DFT results

We ran WC on IrRuCu2Al4 (space group No. 35) and found that its density of states within about 0.2 eV of the Fermi level is 0.335 states/eV per atom.

When Sr2Ru2NiIrAs4 (space group No. 21) ((010)-plane biaxial strain: -3.6%, cell clamped out of plane) is calculated with rev-vdW-DF2, the density of states within about 0.2 eV of the Fermi level is 0.497 states/eV per atom, the energy relative to the unstrained cell is 38.11 meV/atom and the mean in-plane stress, positive in tension is -9.578 GPa.

When MoP (space group P-6m2) (-2% biaxial strain in the (11-20) plane) is calculated with DFT-PBEsol, the density of states within about 0.2 eV of the Fermi level is 0.397 states/eV per atom, the mean Fermi velocity is 6.143 10⁵ m/s, the Drude plasma energy (mean over directions) is 5.600 eV, the resistivity times mean free path, ρλ (mean over directions) is 10.73 10⁻¹⁶ Ω m², the energy relative to the unstrained cell is 17.16 meV/atom and the mean in-plane stress, positive in tension is -9.852 GPa.

When AgCu2AuSn2 (space group No. 107) ([110], [001] shear strain component = +5.4%) is calculated with hybrid DFT (HSE06), the density of states within about 0.2 eV of the Fermi level is 0.270 states/eV per atom, the energy relative to the unstrained cell is 1.748 meV/atom and the shear stress is 0.655 GPa.

We ran DFT-PBEsol on HgInPTe (space group No. 160) ((10-10) biaxial strain, ε = +1.5%) and found that its density of states within about 0.2 eV of the Fermi level is 0.040 states/eV per atom, its energy relative to the unstrained cell is 3.653 meV/atom and its mean in-plane stress, positive in tension is 1.313 GPa.

When LaPdZnPb2 (space group I-4m2) is calculated with DFT-PBEsol, the density of states within about 0.2 eV of the Fermi level is 0.297 states/eV per atom.

We ran DFT-PBEsol on CaY3Pt4Zn2 (space group No. 5) (at the lattice parameters of CaY3Pt4Cd2) and found that its density of states within about 0.2 eV of the Fermi level is 0.526 states/eV per atom.

We ran DFT (r2SCAN) on Nb2RhNiCu2Al2 (space group No. 115) and found that its density of states within about 0.2 eV of the Fermi level is 0.387 states/eV per atom.

We ran HSE12s on Ta2V3 (space group No. 69) (at 12 GPa) and found that its density of states within about 0.2 eV of the Fermi level is 0.923 states/eV per atom.

We ran DFT (r2SCAN) on TaCu2In (space group No. 225) ((110)-plane biaxial strain: +3%, cell clamped out of plane) and found that its density of states within about 0.2 eV of the Fermi level is 0.460 states/eV per atom, its mean Fermi velocity is 3.823 10⁵ m/s, its energy relative to the unstrained cell is 27.71 meV/atom and its mean in-plane stress, positive in tension is 9.022 GPa.

We ran r2SCAN+SOC on InTi2C (space group No. 160) (at the lattice parameters of MgTi2C) and found that its density of states within about 0.2 eV of the Fermi level is 0.355 states/eV per atom and its mean Fermi velocity is 4.021 10⁵ m/s.

When FeCo4Ge3 (space group No. 123) is calculated with WC, the density of states within about 0.2 eV of the Fermi level is 0.882 states/eV per atom, the spin polarisation near the Fermi level is -47.18 % and the largest spin moment on one atom is 2.780 μB.

When LaCoGe3 (space group No. 107) is calculated with WC, the density of states within about 0.2 eV of the Fermi level is 0.386 states/eV per atom.

We ran hybrid DFT (HSE06) on CMo2 (space group No. 164) ((10-10) biaxial strain, ε = +0.75%) and found that its density of states within about 0.2 eV of the Fermi level is 0.388 states/eV per atom, its mean Fermi velocity is 7.605 10⁵ m/s, its energy relative to the unstrained cell is 2.766 meV/atom and its mean in-plane stress, positive in tension is 4.676 GPa.

Experimentally, Mn3ZnN (Pm-3m) has an ordered moment of 1 μB (cubic, for Mn, 4.2 K, Mn II site). We ran hybrid DFT (HSE06) on antiperovskite Mn3ZnN (space group No. 221) and found that its density of states within about 0.2 eV of the Fermi level is 0.321 states/eV per atom, its spin polarisation near the Fermi level is -11.82 % and its largest spin moment on one atom is 3.709 μB.

We ran MS1 on ZrNi2Si2 (space group No. 139) (-0.75% axial strain in the [001] direction) and found that its density of states within about 0.2 eV of the Fermi level is 0.516 states/eV per atom, its energy relative to the unstrained cell is 0.304 meV/atom and its uniaxial stress, positive in tension is -1.270 GPa.